{"formula": "Al2IrCoBe8", "sg": "P-4m2", "xc": "PBEsol0", "remark": "doubtful: the k-points may have missed a band edge, or a crossing of bands", "theoretical smallest direct gap [eV]": 1.644}
{"formula": "LaGaN2", "sg": "P3121", "xc": "OFR2", "theoretical smallest direct gap [eV]": 2.852}
{"formula": "C4H10", "sg": "P21/c", "case": "at 3 GPa", "xc": "HISS", "theoretical smallest direct gap [eV]": 9.801}
{"formula": "SnZr2S2Se4", "sg": "P3m1", "xc": "HSE03", "theoretical smallest direct gap [eV]": 1.334}
{"formula": "InAl2Cu4BS8", "sg": "C2", "case": "(001)-plane biaxial strain: -1%", "xc": "LDA+U", "theoretical smallest direct gap [eV]": 1.893}
{"formula": "C2F6Hg2O6S2", "sg": "P-1", "case": "at 1.5 gigapascals", "xc": "HSE06+D3(BJ)", "theoretical smallest direct gap [eV]": 5.009}
{"formula": "In2AlAs3", "sg": "Cm", "xc": "HSE06@PBE", "theoretical smallest direct gap [eV]": 1.044}
{"formula": "Zn4SiGe3O12", "sg": "Cm", "xc": "evGW0@r2SCAN", "theoretical smallest direct gap [eV]": 5.874}
{"formula": "Sn2SeTe", "case": "two-dimensional crystal", "xc": "evGW0@r2SCAN", "theoretical smallest direct gap [eV]": 1.727}
{"formula": "Sc3YLi4Te8", "sg": "C2/m", "xc": "HSE", "theoretical smallest direct gap [eV]": 1.276, "hole mass (harmonic mean over directions) [m_e]": 0.258}
{"formula": "W3Se2Te4", "sg": "P3m1", "case": "uniaxially strained by +0.8% along [1-100]", "xc": "r2SCAN+rVV10", "theoretical smallest direct gap [eV]": 0.390}
{"formula": "LuHOSe", "sg": "P2_1/m", "xc": "HSE12s", "theoretical smallest direct gap [eV]": 3.822}